1. Br3 Cs5 I2 (#12), S substituting for I (SI), 1 of 6 replaced: r2SCAN+D3(BJ) calculated maximum gap around the Fermi energy 2.968 eV, calculated E_gap (HOMO-LUMO) 1.000 eV
2. C5 Ge1 Si4 (#5), neutral C monovacancy (VC) (site 3 of 3), 40-atom supercell: r²SCAN maximum displacement of a host atom from its unrelaxed position 0.446 Å
3. NpAs (Fm-3m), (001) surface, 11.4 Å film: PBEsol+SOC magnetization M 1.66 μB/atom
4. S3 Se5 Sn2 Zr2 (#156), As substituting for Se (AsSe) (site 2 of 5), 1 of 20 replaced: LDA (remark: doubtful) total spin moment per cell 0.199 Bohr magnetons, maximum local spin moment 0.046 Bohr magnetons
5. Pt1 S10 Sn4 (#164), neutral antisite Pt on the Sn sublattice (PtSn) (site 2 of 2), 45-atom supercell, referenced to the pure elements: PET-OMat-S+D3(BJ) (machine-learned potential) defect formation enthalpy ΔH_f 0.02 eV
6. rhombohedral LaCuO3: r²SCAN a-axis lattice constant 5.493 Å, unit cell dimension c 13.17 Å [lab value: a = 5.499, c = 13.217 Å (trigonal)]
7. K2AgCuTe2 (P-6m2): r²SCAN a-axis lattice constant 4.637 Å, unit cell dimension c 9.812 Å
8. Ca1 Cu4 Ni1 (#187), neutral Ca self-interstitial (Ca_i), 36-atom supercell: r²SCAN maximum displacement of a host atom from its unrelaxed position 1.238 Å